GGA-PBEsol predicts that a neutral vacant nickel site (site 1 of 5) in Fe₃PtNi₈ (space group P2/m, No. 10) (24-atom cell, chemical potentials of the pure elements) has a formation enthalpy of 1.93 eV.
r2SCAN+rVV10 predicts that the (010) surface of Cs2WO2F4 (space group C2/m) (12.3 Å film) has a theoretical min. direct gap of 2.861 eV.
BEEF-vdW predicts that Ga substituting for Zn in Co3ZnC (space group R-3m) (1 in 7) has a near-Fermi-level density of states (DOS, window half-width ≈ 0.4 eV) of 0.899 states/eV per atom, a spin polarisation of the electronic states near the Fermi level of -26.41 %, a total magnetization of the cell of 6.787 Bohr magnetons and a maximum site-projected spin moment of 0.402 Bohr magnetons.
HSE12s predicts that a HfNb₂Sn(010) slab (space group P2₁/m, No. 11) (7.2-Å-thick slab) has a work function of 3.82 eV.
OFR2 gives TiNb3C2N2 (space group R3m) a near-Fermi-level density of states (DOS, window half-width ≈ 0.4 eV) of 0.331 states/eV per atom.
GGA-PBEsol gives a neutral lithium interstitial defect in NaAcTe₂ (space group R3̄m, No. 166) (28-atom cell, chemical potentials of the pure elements) (remark: doubtful) a formation enthalpy of -0.19 eV.
HSE06 predicts that the (001) surface of Au6Ag5Ge (space group Immm) (12.2 Å film) (remark: doubtful: the k-mesh, or the interpolation on it, may be too coarse) has a work function of 4.54 eV.
LDA predicts that a MnNi₂Al₃(110) slab (space group P4/mmm, No. 123) (7.9-Å-thick slab) has a magnetic moment per atom of 0.46 μB per atom.
EV93 predicts that a MgAgBi(001) slab (space group P4/nmm, No. 129) (13.7-Å-thick slab) (remark: doubtful) has a work function of 3.28 eV.
HSE06 predicts that Na6Ag6Mn6Te11S (space group P31m) (remark: not the ground state) has a lattice parameter along the a axis of 7.900 Å and a unit-cell edge length c of 15.38 Å.
r²SCAN predicts that a Ba₂SeTe(112̄0) slab (space group R3̄m, No. 166) (4.8-Å-thick slab) has a theoretical VBM–CBM gap of 2.93 eV.
r2SCAN+D3(BJ) gives a sheet of HfZrSe2Te2 (space group Pm) (1 layer) (remark: doubtful: the gap is so narrow that the bands may be crossed or inverted) a theoretical min. direct gap of 0.157 eV.
TM gives BaSr₂Fe₂PbO₉ (space group P3̄m1, No. 164) (remark: doubtful: it includes the strain energy of another functional's geometry) a formation energy per atom of -1.98 eV/atom.
r²SCAN gives Sc5RuPd4 (space group P4/mmm) a near-Fermi-level density of states (DOS, window half-width ≈ 0.2 eV) of 0.483 states/eV per atom.
HSE06 predicts that MgTl₂SiTe₄ (space group I4̄2m, No. 121) has a Hill shear modulus of 10.70 GPa, an aggregate Young's modulus Y (VRH) of 27.50 GPa, a c11 of 31.98 GPa, a c12 of 14.47 GPa, a c13 of 12.10 GPa and a c33 of 54.84 GPa.
r²SCAN gives a neutral magnesium-on-aluminum antisite defect in Mg₄La₅Al (space group P4/mmm, No. 123) (40-atom cell, chemical potentials of the pure elements) a formation enthalpy of 0.46 eV.
vdW-DF2 predicts that the (010) surface of ZrRhGe (space group Pnma) (8.0 Å film) has a work function of 4.14 eV.
PET-OMat-S (machine-learned potential) gives Zr2NbCN2 (space group P-3m1) (remark: without LO-TO splitting) an ω_max(Γ) of 584 cm^-1.
HSE06 predicts that the (11-20) surface of CaZn2Bi2 (space group P-3m1) (9.1 Å film) has a theoretical VBM–CBM gap of 0.96 eV.
r²SCAN gives P substituting for O (1-fold site) in ZnSeO3 (space group Pnma) (4.17% P) a total magnetization of the cell of 1 Bohr magnetons and a maximum site-projected spin moment of 0.418 Bohr magnetons.
HSE06 predicts that a neutral vacant palladium site (site 3 of 4) in Pt₂Pd₈Bi (space group P1̄, No. 2) (33-atom cell, chemical potentials of the pure elements) (remark: doubtful: it includes the strain energy of another functional's geometry) has a formation enthalpy of 0.97 eV.
SevenNet-l3i5 (machine-learned potential) predicts that a neutral cobalt-on-tantalum antisite defect in TaCo₇ (space group Fm3̄m, No. 225) (Ta-rich limit, 32-atom supercell) has a formation enthalpy of 0.16 eV.
TM predicts that a neutral vacant cobalt site (4-fold site) in TiCo₂NiSi₂ (space group Pmn2₁, No. 31) (24-atom cell, chemical potentials of the pure elements) (remark: doubtful: it includes the strain energy of another functional's geometry) has a formation enthalpy of 1.56 eV.
PET-OMat-S (machine-learned potential) predicts that TaTi5 (space group P6/mmm) has a bulk elastic modulus of 121 GPa.